crystal; symmetry; method; result; experimental value
KNO3-IV; -; r2SCAN; "density ρ 2.40 g cm⁻³; cohesive energy 3.89 eV/atom"; density 2.1 g/cm³ (specific gravity), cohesive energy 1804.1 kJ/mol, or 3.7396 eV per atom (298 K)
Cr(OH)Cl2·H2O; I41, tetragonal; r²SCAN+U; "density ρ 2.10 g cm⁻³; energy above the convex hull of competing phases 60 meV/atom"; -
Cu6SrO8; Fm-3m, cubic; r2SCAN; "density ρ 4.96 g cm⁻³; energy above the convex hull of competing phases 155 meV/atom; cohesive energy 4.13 eV/atom; density of states at the Fermi level 0.33 per eV per atom"; -
HfCuF2; I-4, tetragonal; r2SCAN; "density ρ 8.88 g cm⁻³; energy above the convex hull of competing phases 148 meV/atom; cohesive energy 5.47 eV/atom; density of states at the Fermi level 0.23 per eV per atom"; -